First-principles data

| Compound | Symmetry | Theory | Incompressibility [GPa] |
|---|---|---|---|
| orthorhombic As₄B₂GaIn | #38 | PET-MAD-S 1.6 (machine-learned potential) | 86 |
| TiSSe | Pnma | PET-OMAD-S (machine-learned potential) | 31 |
| tetragonal Ti₂ZnZr₃ | #123 | DFT-PBEsol | 104 |
| tetragonal Cd₂Rh | #123 | DFT-HSE06 | 94 |